Calculated properties

r²SCAN on r²SCAN+rVV10 geometries gives a surface Zn atom (bonded to 5 O; 1.1 Å below the adsorbate-free surface's top heavy atom) beside intact adsorbed N2H4 on hydroxylated (0001) slab of wurtzite ZnO (bridging OH: 5.6 nm⁻²) (coverage = 0.92/nm2) (remark: the slab has an unscreened polarization field; a bond of the surface opens) a Bader atomic charge q(Zn) in the electronic ground state of 1.33 e and an atoms-in-molecules (AIM) charge on Zn with the core vacancy present and its charge counted of 1.91 e.
RPBE//rev-vdW-DF2 gives CHCHCHCHCCH2C adsorbed on Ir(100) (remark: the same calculation in rev-vdW-DF2 missed its lab check) a formation energy ΔE_f with respect to gaseous CH4 and H2 of 7.82 eV.
LAK on r²SCAN geometries gives a Ga atom (bonded to 5 O; 2.72 Å from the defect) at interstitial H (charge -1; as H on metal; nearest metals Ga at 1.5 Å, In at 2.2 Å, Ga at 2.7 Å, Ga at 3.1 Å and Ga at 3.2 Å) in amorphous In-Ga oxide (In:Ga = 1:5) (remark: such values missed their lab check; a learned potential made the glass; usually not the lowest form at this charge) a ⁷¹Ga C_Q of 28.4 MHz.
r²SCAN+rVV10 predicts that the band of the symmetric C-H stretch of CH3 bonded to C (one mode per cell) at the reacting site before the step O-Ru(EtCp)* + N2H4 → O-Ru(NHNH2)* + EtCpH (earlier: Ru(EtCp)(dmpd) binds at O-H and loses dmpd as Hdmpd; dmpd = 2,4-dimethylpentadienyl) on SiO2(101) (α-cristobalite, 4.9 single silanols/nm²) (simulation cell of 1.6 nm²) (remark: such values missed their lab check in r2SCAN+rVV10) has a ν̃_harm of 3022 cm^-1, a fundamental frequency in the Morse oscillator model of 2894 cm^-1 and a harmonic wavenumber after deuteration (H → D) of 2172 cm^-1.
rev-vdW-DF2 gives gaseous Fe(C9H12Br)2 (C9H12Br has SMILES CC(C)(C)[c-]1ccc(Br)c1) (from the crystal with space group P21/c, 4 formula units per primitive cell) a total dipole moment μ_tot of 2.85 D and a ⟨Fe–C⟩ of 2.035 Å.
HSE06-D3(BJ)//r²SCAN+rVV10 predicts that the reaction GaH2* + F* + H2(g) → GaH3* + HF(g) at a top Ga atom (originally bonded to 5 F) on GaF3(01-12) at its fivefold site (2.01 nm² cell) (remark: not checked against measurements; a state may be metastable) has a ΔE of ligand uptake of 1.12 eV.
hybrid DFT (HSE06) predicts that near-interface N_O in an a-HfO2/a-InGaZn4O7 stack (0.8 Å from interface 2 in a-InGaZn4O7, coordinated by 1 Hf, 1 In and 2 Zn) (remark: one site in one model; a metastable level; the glass itself may hold the carrier; this method missed its lab check) has a 0/-1 trap level above the valence band edge of amorphous InGaZn4O7 of 1.53 eV, an energy from the 0/-1 transition level up to the amorphous InGaZn4O7 CBM of 0.95 eV, a 0/-1 trap level above the valence band edge of amorphous HfO2 of 1.55 eV and an energy from the 0/-1 transition level up to the amorphous HfO2 CBM of 4.01 eV.
TASK on r²SCAN+rVV10 geometries predicts that Si-substituted γ-InSe (R3m, 3.12% Si on the In site, 5.3×10²⁰ cm⁻³) (bulk layered, fixed cell of the undoped crystal (r2SCAN+rVV10), periodic neutral dopants, upper-half site (along z) with 3 Se and 1 In nearest neighbors, 3m site, SOC excluded) (remark: not checked against measurements; another form is close in energy, and other methods may prefer it) has a Fermi level position above the conduction band edge of the undoped host in the rigid-band approximation (RBA) at the same electron count of 0.687 eV and a D(E_F) for rigid bands of the pure host at matched electron density of 4.5e+21 per eV per cm³.
dielectric-dependent r²SCAN hybrid on r²SCAN geometries gives sulfur on the phosphorus site at the undissociated screw dislocation in cubic indium phosphide [No. 216] (Burgers vector 1/2⟨110⟩, line along ⟨110⟩, core structure: glide set, reconstructed with a double period, one defect per 16.7 Å of line) (remark: the same calculation in r2SCAN missed its lab check in Si; the core shifts or is rebuilt, so it depends on the defects' spacing) a defect–dislocation interaction energy at defect charge q = +1, with attraction counted as positive of 0.43 eV.
r²SCAN on r²SCAN+rVV10 geometries gives a C atom (in CH3Cl2Si; bonded to 3 H and Si) of reacted SiMeCl3 (split into CH3Cl2Si (on Hf and O) and Cl (on Hf)) on clean m-HfO2(-111) (coverage = 0.76/nm2) (remark: other products may be lower) a Bader atomic charge q(C) in the electronic ground state of -0.80 e, an atoms-in-molecules (AIM) charge on C with the core vacancy present and its charge counted of -1.45 e and a gain in QTAIM electron population of the adsorbate due to the core hole (exaggerates the charge transfer) of 0.15.
HSE06-D3(BJ)//r²SCAN+rVV10 predicts that the etch step CH2F2(g) → CH2F (on 1 Cu) + F (on 1 Cu), with the surface's Cu-Cu and Cu-Cu formed (CH2F2 breaking its C-F bond) on pristine Cu2O(111) (in-plane cell area of 1.24 nm²) (remark: the surface is metastable, as it has a lower form) has a calculated E_g of the thin slab before reaction, surface states included of 2.05 eV, a pre-reaction highest occupied energy level of the slab with respect to vacuum of -5.84 eV, an E_LUMO − E_vac of the slab before reaction of -3.79 eV and a calculated band gap of the thin slab with adsorbed products, including surface states of 0.90 eV.
TASK on r²SCAN geometries gives BAs (F-43m) at 6.25% Ge occupancy of the B site (2.3×10²¹ Ge atoms per cm³) (neutral dopants on a regular lattice, r2SCAN cell of the dopant-free crystal, SOC off) (remark: not checked against measurements; the Fermi level is uncertain) an ε_F − ε_c of 0.462 eV.
HSE06 on r²SCAN geometries predicts that an O atom (bonded to 3 In and 1 Zn; 3.35 Å from the defect) at an O vacancy holding one H (charge -1; as H on metal; the missing O was bonded to 2 In and 2 Zn; nearest metals Zn at 1.9 Å, In at 1.9 Å, Zn at 2.1 Å, In at 2.4 Å and Zn at 2.7 Å) in amorphous InZnO_x (In/Zn = 1/3) (remark: such values missed their lab check; a learned potential made the glass; it may ionize in a larger cell; metals trap two of the electrons, and in HSE06 such forms are almost never as stable as charge +1; the sign means little, as η is near 1) has an oxygen-17 quadrupolar coupling C_Q of -3.95 MHz.
DFT (r2SCAN) gives Ga-doped Zn2SnO4 (P4122) with 3.12% of the Zn sites substituted (7.7×10²⁰ cm⁻³) (neutral dopants periodically arranged on sites of symmetry 2 with 6-fold oxygen coordination, undoped lattice constants from r2SCAN, SOC omitted) (remark: not checked against measurements; another form is close in energy, and other methods may prefer it) a free-electron density normalized to the dopant density (n/N_dop) of 1.
DFT (r2SCAN) gives near-interface V_P, fully strained (pseudomorphic) In0.5Ga0.5P on GaAs(001) (d_int = 6.3 Å in In0.5Ga0.5P (interface #1), 1NN shell: 2 Ga, 2 In) (remark: one site in one model; shallow levels aren't counted) a q(E_F = E_VBM), GaAs of 1 e and a stable charge state for the Fermi level at the GaAs conduction band minimum of -1 e.
DFT (r2SCAN) gives an O atom (bonded to 2 In and 1 Ga; to 2 In, 1 Ga and 1 Zn without the defect; 3.18 Å from the defect) at an O vacancy holding two H (charge 0; as two H on metals; the missing O was bonded to 1 In and 3 Zn; nearest metals Zn at 1.8 Å, In at 1.9 Å, Zn at 2.0 Å, Zn at 3.2 Å and Zn at 3.2 Å) in InGaZnO4 in a low-density amorphous state at 4.75 g/cm³ (remark: such values missed their lab check; a learned potential made the glass; includes a lasting rearrangement of the glass) an oxygen-17 quadrupolar coupling C_Q of 4.91 MHz and an electric-field-gradient (EFG) asymmetry η of 0.30.